1. O adsorbed on monolayer Rh on Ir(111) after exposure to 4.9 L of O$_2$ at 450 K: kinetic Monte Carlo on BEEF-vdW (VASP, hop ceiling: 0.2) oxygen coverage 0.41 ML
2. oxygen on a monolayer of Al on Nb(110) at -3% strain: PET-MAD (a learned potential, free layers: 4, layers: 8) O adsorption energy at 1/4 ML -5.49 eV, O adsorption energy from 1/4 to 1/2 ML -5.44 eV, O adsorption energy from 1/2 to 1 ML -6.07 eV, upright O vibration at 1/4 ML 357 cm⁻¹
3. B jump along Si(0)-Si(2+)-O in model B of the SiO$_2$/Si(001) interface (entry 20, with Si-Si distance 2.36 Å and Si-O-Si angle 142°): r2SCAN (CP2K, relaxed, force limit: 0.015) formation energy relative to the atom in crystalline Si 2.95 eV
4. wide sample 3 of an amorphous Ti$_{0.50}$(Si,Ge)0.50 contact to Si$_{0.5}$Ge$_{0.5}$ with S inserted in a void within the film (site 1, next to 1 Ti, 3 Ge and 3 Si): HSE06 with spin–orbit coupling segregation energy from the bulk -2.37 eV, shift of the electron barrier -0.07 eV
5. P-on-Si defect in atomic layer 4 (site 1, next to 4 Si atoms) of the Si/amorphous Ti$_{0.33}$Si$_{0.67}$ junction, sample 3: HSE06 with spin–orbit coupling segregation energy from the bulk -0.62 eV, shift of the electron barrier -1.05 eV
6. B for Si in the film (site 1, with 3 Hf and 2 Si as neighbours) at a contact of amorphous Hf0.50Si0.50 on Si, sample 3: r2SCAN volume added by the dopant -13.3 Å³, energy left once the dopant is taken out 0.0027 eV, volume change left once the dopant is taken out, in size 0.50 Å³
7. Bi hopping along Si⁰-Si²⁺-O at a Si(001)/SiO2 interface, model B (entry 60: Si-Si 2.37 Å, Si-O-Si 158°): HSE06 (CP2K, on relaxed structures) formation energy relative to the atom in crystalline Si 0.96 eV
8. Si(+2)–Si(+3)–O pathway for silicon migration at the interface of (110)-oriented silicon with SiO$_2$ (structural model B, entry 9: Si–Si = 2.30 Å, Si–O–Si = 127°): PET-MAD (a learned potential) formation energy relative to the atom in crystalline Si 4.53 eV